Computed values

| Crystal | Case | Functional | Remark | Si-Cl distance at the transition state (a bond that the reaction forms) [Å] | N-H distance at the transition state (a bond that the reaction forms) [Å] | Cl-H distance at the transition state (a bond that the reaction breaks) [Å] | Si-N distance at the transition state (a bond that the reaction breaks) [Å] |
|---|---|---|---|---|---|---|---|
| β-Si₃N₄(101̄0) with a mixed termination of 4.5 NH₂ nm⁻² and 4.5 NH nm⁻² | etch step (*N)3Si(NH2) + HCl(g) → (*N)2SiCl(NH2) + *NH (HCl breaking the Si-N back bond), 1.32 nm² surface cell | r²SCAN+rVV10 | the saddle covers only a later part of the step | 2.50 | 1.03 | 2.06 | 2.17 |